compound  symmetry  case  functional  median mean free path of heat carriers [nm]  median speed of heat-carrying phonons [km s⁻¹]  median τ of heat-carrying phonons [ps]
Ca2SnVO6  P2_1/c, #14  300 K  r²SCAN+U  31  3.8  7.8
PrY3S6  P2_1/m, #11  300 K  DFT (r2SCAN)  35  2.6  14
NdSe2  P2_1/c, #14  300 K  r²SCAN+rVV10  19  2.1  8.1
Ca3Te2Se  Immm, #71  600 K  r²SCAN+rVV10  23  2.2  10
PbS  P6_3mc, #186  300 K  r²SCAN+rVV10  4.4  1.5  3.7
SrCa2WN4  Pmn2_1, #31  300 K  DFT (r2SCAN)  52  2.6  19
Ca3Ga2Sn2SiO12  I4_1/acd, #142  300 K  DFT (r2SCAN)  55  3.5  13
Tb2GeB2O8  Pbcn  at 600 K  DFT (r2SCAN)  20  2.6  7.1
Be2PN3  Cmc21  at 300 K  DFT (r2SCAN)  130  7.0  17
HgBeS2  Pna2_1, #33  600 K  DFT (r2SCAN)  13  1.9  7.6
Ba2LaCu5S6  C2/m, #12  300 K  DFT (r2SCAN)  21  2.1  9.2
KLaGeS4  P2_1, #4  300 K  r²SCAN+rVV10  13  1.8  6.0
baddeleyite-type TaON  -  300 K  DFT (r2SCAN)  70  3.2  19
Ti3P-type Ta3Si  -  600 K  DFT (r2SCAN)  29  2.2  19
LaAu3Sc4O12  Im-3, #204  300 K  DFT (r2SCAN)  110  3.2  35
Na2Te  Fm-3m, #225  300 K  r²SCAN+rVV10  33  1.9  18